Simulation summary

compound & system & method & remark & ⁶⁷Zn NMR quadrupolar coupling parameter C_Q [MHz] & asymmetry parameter η of the electric field gradient tensor \\
\hline
amorphous Ga-Zn oxide (Ga:Zn = 1:5) & Zn atom (bonded to 4 O; 3.57 Å from the defect) at an O vacancy (charge 0; the missing O was bonded to 1 Ga and 2 Zn; nearest metals Ga at 1.5 Å, Zn at 1.5 Å, Zn at 2.2 Å, Zn at 3.2 Å and Zn at 3.6 Å) & r²SCAN & such values missed their lab check; a learned potential made the glass & 18.8 & 0.25 \\